Simulation summary

(101)-oriented alpha-cristobalite SiO2 with 4.9 Q3 Si-OH surface sites per nm², band of the O-H stretch of weakly hydrogen-bonded OH bonded to Si (the lower in wavenumber of 2 such; one mode per cell) at the reacting site after the step O-MoOCl3* + H2O → O-MoOCl2(OH)* + HCl (earlier: MoOCl4 binds at O-H and loses Cl as HCl), 1.6 nm² cell / DFT (PBEsol) (remark: the product may have lower forms) / mean length of the stretching bonds 0.985 Å
adsorbate-free Ir(111), band of the symmetric C-H stretch of CH3 bonded to C (2 modes per cell) at the reacting site after the step ZnEt* → Zn* + Et* (earlier: ZnEt2 dissociates at its bond to Et), 1.0 nm² cell / rev-vdW-DF2 (remark: the product may have lower forms) / mean length of the stretching bonds 1.107 Å
otherwise H-terminated Si(110), band of the Ge-Si stretch of SiH3 bonded to Ge (one mode per cell) at the reacting site after the step Si2H6(g) → SiH3* + SiH3* (at two bonded surface atoms (bare Si and bare Ge)), 1.3 nm² cell / rev-vdW-DF2 (remark: the product may have lower forms) / mean length of the stretching bonds 2.412 Å
amorphous InGaZnO4 surface carrying 6.9 × 10¹⁴ OH/cm², band of the Ga-O stretch of O bonded to Ga and Si (one mode per cell) at the reacting site before the step O-H* + O-SiH2(NEt2)* → (O)2SiH2* + HNEt2 (earlier: SiH2(NEt2)2 binds at O-H and loses NEt2 as HNEt2), 1.2 nm² cell / DFT (PBEsol) (remark: one small patch, and a learned potential made the glass) / mean length of the stretching bonds 1.809 Å
hydroxylated monoclinic HfO2(-111), with 2.3 terminal OH and 2.3 bridging OH per nm², band of the O-H stretch of hydrogen-bonded OH bonded to two Hf (one mode per cell) at the reacting site before the step O-H* + InMe3 → O-InMe2* + CH4, 1.3 nm² cell / DFT (PBEsol) / mean length of the stretching bonds 1.030 Å
NH2/NH-terminated β-Si3N4(0001) (6.0 NH2 nm⁻², 6.0 NH nm⁻²), band of the antisymmetric Si-N stretch of N bonded to Hf and two Si (one mode per cell) at the reacting site before the step N-HfCl3* + N2H4 → N-HfCl2(NHNH2)* + HCl (earlier: HfCl4 binds at N-H and loses Cl as HCl), 1.5 nm² cell / r²SCAN+rVV10 / mean length of the stretching bonds 1.704 Å / Cartesian force constant between the bond's two atoms (along the bond) 19.1 eV/Å² / share of the named motion in the band 66 %
adsorbate-free Ru(0001), band of the symmetric Si-Cl stretch of Cl bonded to Ru and Si (mixed with the Ru-Si stretch of Si bonded to three Cl and Ru; one mode per cell) at the reacting site after the step SiCl4 → SiCl3* + Cl*, 1.0 nm² cell / r²SCAN+rVV10 (remark: the product may have lower forms) / mean length of the stretching bonds 2.177 Å / Cartesian force constant between the bond's two atoms (along the bond) 6.4 eV/Å² / share of the named motion in the band 57 %
adsorbate-free Al(111), band of the C-O stretch of CO bonded to Ru (mixed with the C-O stretch of CO bonded to Al; the higher in wavenumber of 2 such; one mode per cell) at the reacting site after the step Ru(dmbd)(CO)3 → Ru(dmbd)(CO)2* + CO* (dmbd = 2,3-dimethylbutadiene), 1.1 nm² cell / r²SCAN+rVV10 (remark: the product may have lower forms) / mean length of the stretching bonds 1.157 Å / Cartesian force constant between the bond's two atoms (along the bond) 93.7 eV/Å² / share of the named motion in the band 51 %